Simulation summary

When W2Rh9Ga (space group No. 123) is calculated with r²SCAN+D3(BJ)-ATM, the near-Fermi-level density of states (DOS, window half-width ≈ 0.4 eV) is 0.633 states/eV per atom. We ran optB88-vdW on Sr2Ca2La4In7Sn (space group No. 166) (distant dopant pair) and found that its near-Fermi-level density of states (DOS, window half-width ≈ 0.4 eV) is 0.694 states/eV per atom. We ran GGA-PBEsol on Sc2AgGa2 (space group No. 127) and found that its near-Fermi-level density of states (DOS, window half-width ≈ 0.4 eV) is 0.633 states/eV per atom. When Ca5Mg (space group P-6m2) is calculated with GGA-PBEsol, the near-Fermi-level density of states (DOS, window half-width ≈ 0.4 eV) is 1.232 states/eV per atom. When Pt3Si (space group Pnma) is calculated with MS0, the near-Fermi-level density of states (DOS, window half-width ≈ 0.4 eV) is 0.326 states/eV per atom. We ran WC on Be12Fe (space group No. 139) and found that its near-Fermi-level density of states (DOS, window half-width ≈ 0.4 eV) is 0.214 states/eV per atom. When o-MAX TiMo2AlC2 is calculated with GGA-PBEsol, the near-Fermi-level density of states (DOS, window half-width ≈ 0.4 eV) is 0.437 states/eV per atom. When Ca2BiS (space group No. 166) is calculated with r²SCAN+D3(BJ)-ATM, the near-Fermi-level density of states (DOS, window half-width ≈ 0.4 eV) is 0.277 states/eV per atom.